{"compound": "dissociative electron attachment to gas-phase InH3(PH3) producing InH3⁻ and PH3", "method": "CCSD(T)//ωB97X-D3(BJ)", "remark": "not checked against measurements", "thermochemical threshold energy at 0 K [eV]": -0.17}
{"compound": "an O vacancy near the interface of monoclinic ZrO2(001) on amorphous SiO2", "system": "1.5 Å into the monoclinic ZrO2 from interface 1, at a site bonded to 3 Zr", "method": "HISS", "remark": "one site in one model; the same calculation in HSE06 missed its lab check", "effective correlation energy U (charge 0) [eV]": 0.88, "effective correlation energy U (charge -1) [eV]": 0.96}
{"compound": "amorphous InZnO_x (In/Zn = 1/3)", "system": "Zn atom (neighbours O at 1.87, 1.95 and 2.02 Å; H at 1.64 Å; nearest metal Zn at 2.75 Å; 1.64 Å from the defect) at an O vacancy holding one H (charge +1; as H on metal; the missing O was bonded to 4 Zn; nearest metals Zn at 1.7 Å, Zn at 2.0 Å, Zn at 2.4 Å, Zn at 2.6 Å and Zn at 3.4 Å)", "method": "r²SCAN", "remark": "such values missed their lab check; a learned potential made the glass; includes a lasting rearrangement of the glass", "quadrupole coupling C_Q of ⁶⁷Zn [MHz]": 17.0, "field-gradient asymmetry η": 0.50}
{"compound": "monoclinic HfO2", "space_group": "P21/c", "system": "N on O's site next to N on O's site, charge +3, at a 3-fold site of O, C1 symmetry", "method": "HSE06 at r2SCAN's lattice", "bond length N-N (at the defect) [Å]": 1.167}
{"compound": "pristine Si(001)(2×1)", "system": "band of the Ge-H stretch of GeH bonded to Ge and two Si (one mode per cell) at the reacting site after the step PH3(g) → PH2* + H* (at the two atoms of one dimer (bare Ge and bare Ge)), slab model with a cell area of 2.4 nm²", "method": "GGA-PBEsol", "remark": "not checked against measurements; the product may have lower forms; rough, from few k-points", "infrared intensity (per cell, summed over both in-plane directions) [km/mol]": 51}
{"compound": "amorphous-state AlOF", "system": "reaction AlI* + F* + HI(g) → AlI2* + HF(g) at a top Al atom (originally bonded to 4 F and 2 O), on a reconstructed surface, cell area 1.39 nm²", "method": "RPBE//r2SCAN+rVV10", "remark": "not checked against measurements; a state may be metastable; one site of one small amorphous model", "reaction energy of the ligand's uptake [eV]": 0.99}
{"compound": "amorphous SiO2 with 4.1×10¹⁴ OH/cm²", "system": "HfCl4 adsorbed on a full inhibitor layer of butylphosphonic acid (bound by BuPO3H2 + OH* → PC4H10O3* + H2O; 3.4 per nm²), less one molecule per cell,, in-plane cell area 1.45 nm², pressure of the gas 10 Pa", "method": "transition-state theory on optB88-vdW//r2SCAN+rVV10", "remark": "not checked against measurements; one patch of a glass that a learned potential made; the slab has a lower form; with estimated vibrations", "log10 of the equilibrium fractional coverage by the intact molecule, ignoring reactions (250 °C)": 0.0}
{"compound": "gas-phase dissociation tBu-amd⁺ (rearranged) → (CH3)3CNCNC(CH3)3 + CH3⁺", "system": "parent molecule: the neutral radical of the N,N'-di-tert-butylacetamidinato ligand", "method": "ωB97M-V//ωB97X-D3(BJ)", "remark": "not checked against measurements", "dissociation energy at 0 K [eV]": 5.24}
{"compound": "copper (Cu)", "space_group": "Fm-3m", "system": "substitutional Al-S pair (both on Cu sites), 108 atoms in the defect-free supercell", "method": "r²SCAN", "remark": "this method missed its lab check on indium's pairs in Cu and Ag", "binding energy (of the most stable configuration found, positive if they attract) [eV]": 0.014}
{"compound": "wurtzite-type GaN(0001) layer contacted on both sides by grounded RuAl(110) electrodes", "system": "8 cation planes thick, CsCl-type RuAl strained to fit the film, abrupt single-domain model, at the interface that the polarization points away from", "method": "r2SCAN+rVV10", "remark": "not checked against measurements; the electrode is strained by up to 7.6%", "areal density of contacts from the film's N to the electrode's Ru [per nm²]": 9.1, "shortest length of contacts from the film's N to the electrode's Ru [Å]": 2.12, "mean length of contacts from the film's N to the electrode's Ru [Å]": 2.16, "areal density of contacts from the film's Ga to the electrode's Ru [per nm²]": 9.1, "shortest length of contacts from the film's Ga to the electrode's Ru [Å]": 2.77, "mean length of contacts from the film's Ga to the electrode's Ru [Å]": 2.93}
{"compound": "silicon-doped ZrO2 in the polar Pca2_1 phase, Si on 6.25% of cation sites", "system": "(001)-oriented film at -2% epitaxial strain, biaxial, one Zr30Si2O64 special quasirandom structure, uniform switching through the t-phase", "method": "r²SCAN", "remark": "not checked against measurements", "switching barrier [meV per formula unit]": 30.0, "energy of the reversed state relative to the start, with the dopants left in place [meV per formula unit]": 12.2, "spontaneous polarization (half the charge switched along c) [μC/cm²]": 49.0}
{"compound": "amorphous In-Ga-Zn oxide (In:Ga:Zn = 2:1:2)", "system": "O atom (bonded to 2 In and 1 Ga; to 1 In, 1 Ga and 1 Zn without the defect; 2.48 Å from the defect) at interstitial H (charge -1; as H on metal; nearest metals Zn at 1.6 Å, In at 2.1 Å, Zn at 2.5 Å, Ga at 2.5 Å and Zn at 3.2 Å)", "method": "r²SCAN", "remark": "not checked against measurements; a learned potential made the glass; usually not the lowest form at this charge; includes a lasting rearrangement of the glass; without the cell's charged background, about 0.2 eV higher per unit of positive charge; with the core hole its sign may differ", "initial-state O 1s binding-energy shift (relative to its element's mean in the defect-free film) [eV]": -0.28, "initial-state O 1s binding-energy shift (relative to the same atom without the defect) [eV]": -0.23}